{"compound": "Au2 C1 N1 V4", "space_group": "P-3m1", "system": "(10-10)-oriented surface, 7.6 Å film", "method": "DFT (r2SCAN)", "remark": "doubtful: the cells may be in different spin or electronic states, so their differences needn't come from the stated change", "surface energy [J/m2]": 2.48}
{"compound": "Al1 In4 P4 Sb1", "space_group": "I-4m2", "system": "(100)-oriented surface, 6.3 Å film", "method": "DFT (r2SCAN)", "remark": "doubtful: it includes the strain energy of another functional's geometry", "surface energy [J/m2]": 0.72}
{"compound": "Co8Si", "space_group": "I4/mmm", "system": "Zn substituting for Co (next to 11 Co and 1 Si), 1 in 24", "method": "PBEsol+DMFT", "largest lasting moment of a d shell in the paramagnet [μB]": 0.695, "largest instantaneous moment of a d shell [μB]": 1.585}
{"compound": "As3 B1 Ga4 Sb2", "space_group": "Cm", "system": "Bi-for-Sb substitution (Bi_Sb) (next to 2 B and 2 Ga), 1 in 10", "method": "DFT (r2SCAN)", "lattice constant a [Å]": 13.33, "lattice constant b [Å]": 4.012, "lattice constant c [Å]": 9.834, "mean distance from the doped site to its 4 nearest neighbours [Å]": 2.587, "change in volume per atom [%]": 0.480}
{"compound": "Bi6 S2 Se4 Te3", "space_group": "Cm", "method": "GAM", "calculated band gap [eV]": 1.09}
{"compound": "Ge1 Ni1 Pd5 Si2", "space_group": "Amm2", "system": "(010)-oriented surface, 5.6 Å film", "method": "r²SCAN+rVV10", "calculated band gap [eV]": 0.00}
{"compound": "Y2ZrP3", "space_group": "I4/mmm", "system": "(100) surface, 3.9 Å film", "method": "DFT (PBEsol)", "surface energy [J/m2]": 1.46}
{"compound": "pyrite-type ZnSe2", "method": "DFT-LDA", "volume [Å³/atom]": 19.9}
{"compound": "Sb2 Sr2 Te1", "space_group": "I4/mmm", "system": "(101)-oriented surface, 8.3 Å film", "method": "MS0", "calculated smallest direct gap [eV]": 0.290}
{"compound": "Ag4 Se5 Sn1", "space_group": "I4/m", "system": "(001)-oriented surface, 10.9 Å film", "method": "hybrid DFT (HSE06)", "remark": "doubtful: it includes the strain energy of another functional's geometry", "surface energy [J/m2]": 0.20}
{"compound": "Hg1 I2 Pb2 S2", "space_group": "C2/m", "method": "PET-MAD-S 1.6+D3(BJ) (machine-learned potential)", "bulk modulus [GPa]": 23}
{"compound": "Cd1 Cs2 Ge1 Te4", "space_group": "I-42m", "system": "(100)-oriented surface, 13.5 Å film", "method": "DFT (r2SCAN)", "surface energy [J/m2]": 0.19}